V (space group Fd3̄m); DFT (PBEsol) (remark: doubtful); room-temperature resistivity: 80 micro-ohm cm; vs observed: V (Im-3m): resistivity = 20.1 μΩ cm (298 K)
Ti₂ZrAl₅ (space group I4/mmm); PET-OMAD-S (machine-learned potential); heat of formation: -0.5 eV/atom
Cd₂SSe (space group Pmn2₁); r2SCANh; computed direct band gap: 1.750 eV
Y₂NbVO₈ (space group I4̄); PET-MAD-S 1.6 (machine-learned potential); bulk elastic modulus: 142 GPa